DFT results

Compound  Case  Method  Remark  Result
a-InGaZnO (In:Ga:Zn = 4:1:1)  Zn atom (bonded to 4 O; 3.07 Å from the defect) at an O vacancy holding one H (charge -1; as H on metal; the missing O was bonded to 3 In and 1 Zn; nearest metals Ga at 1.7 Å, In at 1.7 Å, In at 2.5 Å, In at 2.9 Å and Zn at 3.2 Å)  HSE06 on r²SCAN geometries  such values missed their lab check; a learned potential made the glass; metals trap two of the electrons, and in HSE06 such forms are almost never as stable as charge +1  quadrupole coupling C_Q of ⁶⁷Zn -14.1 MHz
single Cl-for-O substitution in an amorphous oxide with cation composition In:Ga:Zn = 5:1:6  O site initially coordinated by four Zn (1.91, 1.93, 1.94, 1.98 Å), Fermi level at the CBM, chemical potentials from ½Cl₂ and ½O₂  r2SCAN  a learned potential made the glass; not checked against measurements; one site in one model  formation energy (charge +1) 1.46 eV
gaseous MoCl3(PMe3)2  name: trichlorobis(trimethylphosphine)molybdenum  ωB97X-D3(BJ)  -  shortest Mo-Cl distance (center to ligand) 2.359 Å; longest Mo-Cl distance (center to ligand) 2.374 Å; shortest Mo-P distance (center to ligand) 2.391 Å; longest Mo-P distance (center to ligand) 2.511 Å; smallest Cl-Mo-Cl angle 94 degrees; largest Cl-Mo-Cl angle 163 degrees
amorphous Ga-Zn-O with Ga:Zn = 2:1  Zn atom (neighbours O at 1.89, 1.96 and 2.19 Å; nearest metal Ga at 2.52 Å; 4.31 Å from the defect) with the most spin in its sphere at an O vacancy holding one H (charge 0; as H on metal; the missing O was bonded to 3 Ga; nearest metals Ga at 1.5 Å, Ga at 2.0 Å, Ga at 2.7 Å, Zn at 2.8 Å and Zn at 3.4 Å)  LAK on r²SCAN geometries  a learned potential made the glass; this form is never the stable one in HSE06  net s spin on the atom (in its PAW sphere) 0.122 electrons; net p spin on the atom (in its PAW sphere) 0.078 electrons; net d spin on the atom (in its PAW sphere) -0.007 electrons